Calculated properties

| compound | functional | distance to the nearest Ag atom (at its lowest site) [Å] | height above the clean surface's outermost atom (at its lowest site) [Å] | Bader charge (at its lowest site) [e] | magnitude of its Hirshfeld spin moment (at its lowest site) [μB] |
|---|---|---|---|---|---|
| a single In adatom on Ag(100) | r2SCAN+rVV10 | 2.82 | 1.91 | 0.34 | 0.00 |